crystal	space group	case	theory	result	experiment
monoclinic AgMgInSe$_{3}$	Cm	-	HSE06 hybrid DFT	computed band gap 1.21 eV	-
orthorhombic V$_{2}$IrB$_{2}$	Pnnm	(110) surface plane	r2SCAN meta-GGA	surface energy 3.22 J/m2	-
monoclinic BaAs$_{2}$O$_{6}$	C2/c	-	r2SCAN meta-GGA	volume 14.2 Å³/atom	-
orthorhombic Cd$_{2}$ZnO$_{3}$	Imm2	-	derived from HSE06, and from the study of doping limits (r²SCAN, against HSE06's band edges)	span between the two doping limits 3.31 eV	-
brunogeierite (iron(II) orthogermanate)	-	-	HSE06 hybrid DFT	computed band gap 2.15 eV	optical gap = 2.3 eV (spinel, single crystal, approximate, optical absorption edge)
Ca3Ni4Ga4	I-43m	-	r2SCAN meta-GGA	density 5.35 g/cm³; energy above competing phases -35 meV/atom; cohesive energy 3.80 eV/atom; states at Fermi level 0.39 per eV per atom	-
rhombohedral ordered Cd$_{0.8}$Zn$_{0.2}$Te	R3m	(01-120) surface plane	band alignment (HSE06, as a correction to r²SCAN+rVV10)	limiting barrier from silicon by HSE06 0.18 eV; barrier for holes from silicon by HSE06 at the most stable face 0.18 eV; barrier for electrons from silicon by HSE06 at the most stable face 0.26 eV	-
orthorhombic Sc$_{3}$RhO	Cmcm	S in an interstitial position ($\mathrm{S_{i}}$)	r2SCAN meta-GGA	change of the cell's net moment with one S atom added 0.00 μB	-
V2Ru3In	P-3m1	(10-12) surface	r2SCAN meta-GGA	surface energy 2.00 J/m2	-
Y12Si5S28	P1	(101) surface	r²SCAN+rVV10	surface energy 0.76 J/m2	-
hexagonal BiTeCl (bismuth telluride chloride)	P6$_{3}$mc	(10-10) surface plane	r²SCAN+rVV10	surface energy 0.48 J/m2	-
Sn5O2(PO4)2	P-1	-	HSE06 hybrid DFT	computed least direct gap 3.54 eV; computed band gap with spin-orbit coupling 3.53 eV	-
orthorhombic KNbWO$_{6}$	Ima2	-	r2SCAN meta-GGA	volume 15.8 Å³/atom	-
monoclinic Dy$_{2}$Ta$_{3}$Ge$_{4}$	P2$_{1}$/c	-	r2SCAN meta-GGA	density 11.54 g/cm³; energy above competing phases -56 meV/atom; states at Fermi level 0.42 per eV per atom	-
orthorhombic La$_{3}$InTe$_{6}$	Pnnm	-	the study of doping limits (r²SCAN, against HSE06's band edges)	n-type doping limit below the conduction-band bottom -0.06 eV	-
Cu3FeS4	P3m1	-	HSE06 hybrid DFT	volume 18.0 Å³/atom	-